Computed values

HSE12s predicts that indium silver antimonide (In2AgSb) (Amm2, No. 38) (lattice parameters set to In2AuSb values) has a mean Fermi velocity ⟨vF⟩ of 9.863 10⁵ m/s.
DFT-r2SCAN predicts that Cu3Ag intermetallic (Pmm2, No. 25) (remark: doubtful) has a mean Fermi velocity ⟨vF⟩ of 9.840 10⁵ m/s.
WC predicts that AuAgIn2 intermetallic (P3m1, No. 156) (remark: doubtful) has a mean Fermi velocity ⟨vF⟩ of 7.911 10⁵ m/s.
DFT-PBEsol predicts that TaNi intermetallic (Pm-3m, No. 221) (remark: doubtful) has a mean Fermi velocity ⟨vF⟩ of 3.476 10⁵ m/s.
DFT-HSE06 predicts that Sr3Tl (P4/mmm) has a mean Fermi velocity ⟨vF⟩ of 4.474 10⁵ m/s.
DFT-HSE06 gives Ta3Al intermetallic (P4/mmm, No. 123) (remark: doubtful) a mean Fermi velocity ⟨vF⟩ of 5.196 10⁵ m/s.
DFT-HSE06 gives Sn3Ga intermetallic (Pm-3m, No. 221) (remark: doubtful) a mean Fermi velocity ⟨vF⟩ of 9.226 10⁵ m/s.
vdW-DF-cx predicts that ordered Cd0.5Zn0.5 (Pm-3m, No. 221) (remark: doubtful) has a mean Fermi velocity ⟨vF⟩ of 13.40 10⁵ m/s.
DFT-r2SCAN predicts that B19 WIr (Pmma) (+2.4% uniaxial strain along [001]) (remark: doubtful) has a mean Fermi velocity ⟨vF⟩ of 5.336 10⁵ m/s.
rSCAN gives HfRu2Cu intermetallic (P4/mmm, No. 123) (external pressure of 12 GPa) (remark: doubtful) a mean Fermi velocity ⟨vF⟩ of 3.699 10⁵ m/s.
v2-sregTM gives neptunium (P4/nmm, No. 129) (+3% biaxial strain parallel to (001), zero out-of-plane strain) (remark: doubtful) a mean Fermi velocity ⟨vF⟩ of 1.828 10⁵ m/s.
DFT-r2SCAN predicts that alpha-nickel(II) sulfide (P63/mmc, No. 194) (remark: doubtful) has a mean Fermi velocity ⟨vF⟩ of 3.511 10⁵ m/s.
DFT-r2SCAN predicts that Y2FeAu intermetallic (P4/mmm, No. 123) (-0.75% (001) biaxial strain) has a mean Fermi velocity ⟨vF⟩ of 3.835 10⁵ m/s.
DFT-PBEsol gives hafnium selenide (HfSe) (P63/mmc, No. 194) (remark: doubtful) a mean Fermi velocity ⟨vF⟩ of 4.506 10⁵ m/s.
DFT-PBEsol predicts that tin selenide (Pm-3m, No. 221) (remark: doubtful) has a mean Fermi velocity ⟨vF⟩ of 7.711 10⁵ m/s.
DFT-PBEsol gives BaSrIrMg (R3m) (+1.2% biaxial strain in the (0001) plane) (remark: doubtful) a mean Fermi velocity ⟨vF⟩ of 3.401 10⁵ m/s.
r2SCAN-L gives L12 VPd3 (+1% biaxial strain parallel to (001), zero out-of-plane strain) (remark: doubtful) a mean Fermi velocity ⟨vF⟩ of 2.525 10⁵ m/s.
HSE03 predicts that TiZnPb2 intermetallic (P4/mmm, No. 123) (remark: doubtful) has a mean Fermi velocity ⟨vF⟩ of 5.243 10⁵ m/s.
DFT-HSE06 predicts that WCo2Ni intermetallic (P4/mmm, No. 123) has a mean Fermi velocity ⟨vF⟩ of 4.545 10⁵ m/s.
DFT-r2SCAN gives AgCuAuSn (Pmmm) (remark: doubtful) a mean Fermi velocity ⟨vF⟩ of 11.71 10⁵ m/s.
DFT-PBEsol gives titanium carbide (P-6m2, No. 187) (lattice parameters set to MoC values) (remark: doubtful) a mean Fermi velocity ⟨vF⟩ of 2.961 10⁵ m/s.
DFT-r2SCAN gives ZrPo (P63/mmc, No. 194) (remark: doubtful) a mean Fermi velocity ⟨vF⟩ of 3.609 10⁵ m/s.
DFT-PBEsol gives ScPt2Ga intermetallic (P4/mmm, No. 123) (remark: doubtful) a mean Fermi velocity ⟨vF⟩ of 6.622 10⁵ m/s.
M06-SX predicts that AuPTe (Cm, No. 8) (uniaxially strained by +2.4% along [010]) (remark: doubtful) has a mean Fermi velocity ⟨vF⟩ of 8.058 10⁵ m/s.
DFT-PBEsol gives MgInSnPb (P4mm) (remark: doubtful) a mean Fermi velocity ⟨vF⟩ of 10.36 10⁵ m/s.
DFT-HSE06 predicts that Ba2IrAu (R3m) has a mean Fermi velocity ⟨vF⟩ of 3.098 10⁵ m/s.
DFT-HSE06 gives molybdenum gallium carbide (Mo2GaC) (P-6m2, No. 187) a mean Fermi velocity ⟨vF⟩ of 5.748 10⁵ m/s.
DFT-PBEsol predicts that ZnIn2 intermetallic (Fm-3m, No. 225) (remark: doubtful) has a mean Fermi velocity ⟨vF⟩ of 13.69 10⁵ m/s.
DFT-PBEsol predicts that FeMn2Ni intermetallic (P2/m, No. 10) (lattice parameters set to FePd2Ni values) has a mean Fermi velocity ⟨vF⟩ of 1.773 10⁵ m/s and a largest atomic spin magnetic moment of 2.944 μB.
rev-vdW-DF2 predicts that RuIr intermetallic (P-3m1, No. 164) (-2% (0001) biaxial strain) has a mean Fermi velocity ⟨vF⟩ of 5.266 10⁵ m/s.
v2-sregTM gives HfPd intermetallic (P4/nmm, No. 129) (+1.5% (110) biaxial strain) (remark: doubtful) a mean Fermi velocity ⟨vF⟩ of 2.451 10⁵ m/s.
DFT-HSE06 gives MgZnGa intermetallic (I4mm, No. 107) (remark: doubtful) a mean Fermi velocity ⟨vF⟩ of 14.03 10⁵ m/s.